r2SCAN gives Cd2Zn3O5 (Pna21) a formation enthalpy of -1.45 eV/atom.

r2SCAN predicts that Sc9Sb3N8 (P3m1, no. 156) has a formation enthalpy of -1.79 eV/atom.

r2SCAN predicts that MgGaAlSnO6 (Pna21) has a formation enthalpy of -2.49 eV/atom.

r2SCAN+rVV10 predicts that KSr2YPtZn3 (Cm, no. 8) has a formation enthalpy of -0.45 eV/atom.

r2SCAN predicts that MgAl2As2Te (Cmc21) has a formation enthalpy of -0.70 eV/atom.

r2SCAN gives Ca2Ta3C5 (P2/m, no. 10) a formation enthalpy of -0.38 eV/atom.

r2SCAN+U+rVV10 gives Ag3Co3TiO8 (P2/m, no. 10) a formation enthalpy of -1.34 eV/atom.

r2SCAN gives KLa2Y2In2N3 (R-3m, no. 166) a formation enthalpy of -1.10 eV/atom.

r2SCAN gives titanium monoaluminide (TiAl) (C2/m, no. 12) a formation enthalpy of -0.41 eV/atom. Experiment gives TiAl (δ) a formation enthalpy of -73.9 kJ/mol.

r2SCAN+rVV10 predicts that CsCuTe (Cmcm, no. 63) has a formation enthalpy of -0.61 eV/atom.

r2SCAN gives ordered Sn0.5Ge0.5 (F-43m, no. 216) a formation enthalpy of 0.03 eV/atom.

r2SCAN predicts that YIrH6 (R-3m, no. 166) has a formation enthalpy of -0.53 eV/atom.

HSE06 gives BiScO4 (P4/m, no. 83) a formation enthalpy of -1.89 eV/atom.

r2SCAN predicts that RbV4O10 (Cmcm) has a formation enthalpy of -2.55 eV/atom.

r2SCAN+rVV10 gives CsCl-type LaTl (Pm-3m, no. 221) a formation enthalpy of -0.55 eV/atom.

r2SCAN predicts that Mn2Ti3SnO12 (P-42_1m, no. 113) has a formation enthalpy of -2.61 eV/atom.

r2SCAN+U predicts that inverse spinel nickel gallium oxide (P4_122, no. 91) has a formation enthalpy of -1.95 eV/atom.

r2SCAN+rVV10 gives Pd31Se6 (Cmm2, no. 35) a formation enthalpy of -0.09 eV/atom.

rev-vdW-DF2 predicts that SrPb2SbAs (R3m) has a formation enthalpy of -0.50 eV/atom.

HSE06 gives CoMnSnF6 (R3, no. 146) a formation enthalpy of -2.51 eV/atom.

r2SCAN+rVV10 gives pseudowollastonite-type strontium metasilicate a formation enthalpy of -3.31 eV/atom. Measurements on it find a formation enthalpy of -1633.9 kJ/mol, or -3.3868 eV/atom (298 K).

r2SCAN predicts that Zr2ON2 (C2/m, no. 12) has a formation enthalpy of -2.35 eV/atom.

r2SCAN gives ordered Ba0.5Sr0.5O2 (C2/m, no. 12) a formation enthalpy of -2.06 eV/atom.

r2SCAN gives Ga2BAs3 (Cc, no. 9) a formation enthalpy of -0.24 eV/atom.